Simulation summary

formula  space group  system  method  remark  result  experiment
rhombohedral LaAlO$_3$  R-3c  electron self-trapping  DFT-r2SCAN  no self-trapped carrier was found  E$_{trap}$ 0.00 eV  -
CaGe$_3$Br$_8$  R-3m  -  r2SCAN+rVV10  -  monolayer thickness t (top to bottom atomic plane) 3.20 angstrom; relaxation strain of the exfoliated layer 0.0 %; repeat distance per layer in the bulk 6.32 angstrom; shortest interlayer contact 3.89 angstrom  -
ordered CuAlTe$_{1.5}$Se$_{0.5}$  C2  Te vacancy defect, Wyck. 2a, frac. coords. 0 0.74 0  DFT-HSE06  further charges may be stable  ε(2+/0) − E$_v$ 0.27 eV; E$_c$ − ε(2+/0) 1.77 eV; ε(0/2-) − E$_v$ 1.29 eV; E$_c$ − ε(0/2-) 0.76 eV  -
elpasolite Cs$_2$NaErCl$_6$  -  Cl self-interstitial  r2SCAN+rVV10 with HSE06 band edges  4f levels left out  ε(+/0) − E$_v$ 1.45 eV; E$_c$ − ε(+/0) 5.26 eV; ε(0/-) − E$_v$ 2.06 eV; E$_c$ − ε(0/-) 4.65 eV  -
Au₂Ge₂Nd(101) surface  I4/mmm  terminated by half a layer of Nd, with Au beneath  DFT-r2SCAN  -  mean in-plane tensile surface stress 1.0 N/m  -
wurtzite BeO  P6$_3$mc  B incorporated on the Be sublattice complexed with B incorporated on the Be sublattice  DFT-HSE06  B_Be–B_Be(-6) has rearranged away from the named sites; some electrons of B_Be–B_Be(-6) may be the host's own; B_Be–B_Be(-6) may not be converged; shallow levels aren't counted  min. stable charge state -6 e  -
Ni$_3$In$_2$S$_2$ shandite (10-11)  -  NiIn-terminated, with S beneath and, on the other side, S-terminated, with Ni$_2$In beneath  DFT-r2SCAN  -  average surface energy 1.13 J/m²; mean direction-averaged surface stress (tensile positive) 0.9 N/m  -
Zn5Se4S  R3m  interstitial H  DFT-HSE06  -  ε(+/-) − E$_v$ 1.67 eV; E$_c$ − ε(+/-) 0.78 eV  -
Na$_2$TeO$_3$ (001)  P2$_1$/c  terminated by O (out of NaO$_2$), with Te (out of TeO), O (out of TeO), NaO (out of NaO$_2$), Na, Na, NaO$_2$, TeO, TeO, NaO$_2$ and Na beneath, from the bulk band edges  DFT-HSE06  -  ionization potential (IP) 6.12 eV  -
SrWON$_2$  P1  W vacancy defect, Wyck. 1a, frac. coords. 0.64 0.62 0.11  DFT-HSE06  -  ε(2+/+) − E$_v$ 1.39 eV; E$_c$ − ε(2+/+) 0.02 eV; ε(+/0) − E$_v$ 1.41 eV; E$_c$ − ε(+/0) 0.00 eV  -
Cd2SeS  P-4m2  S on Se's site  DD-RSH-CAM  further charges may be stable  ε(2+/0) − E$_v$ 0.01 eV; E$_c$ − ε(2+/0) 2.25 eV  -
IrO$_2$  P4$_2$/mnm  -  DFT-r2SCAN  -  E$_{form}$ -0.95 eV/atom  formation enthalpy -57.4 kcal/mol (298 K)
Bi2Se3  P21/m  (100) surface, ending in Se over BiSe  r2SCAN+rVV10  -  mean in-plane tensile surface stress 0.0 N/m  -
C$_3$H$_9$AsN$_6$O$_4$ (1-11)  P-1  H-terminated, with O beneath  r2SCAN+rVV10  -  surface energy γ 0.18 J/m²  -
Ba$_3$OS$_2$ (10-11)  P-3m1  terminated by half a layer of O, with Ba beneath, from the bulk band edges  r2SCAN+rVV10  -  ionization potential (IP) 4.30 eV  -
AsS$_2$  P2$_1$  -  r2SCAN+rVV10  -  nearest-neighbour spacing d(S–S) 2.05 angstrom; shortest As–S bond length 2.24 angstrom  -